Simulation summary

Formula  Space group  Case  Method  Remark  ΔE_sub [eV]
Mg₃PtAl₃Ge₂  P-62m  Sb_{Ge} center, 1 in 6  PET-OMat-S (machine-learned potential)  -  0.21
PtCu3  Pm-3m  Lu substituting for Pt, 1 in 8  vdW-DF2  doubtful: it includes the strain energy of another functional's geometry  -0.15
Hf₃Ti₂Ge₃  P6₃/mcm  Si_{Ge} center, 1 in 12  r²SCAN+SOC  doubtful: it includes the strain energy of another functional's geometry  -0.16
Sr₂CuO₃  Immm  Al_{Cu} center, 1 in 5  PBEsol  -  -3.37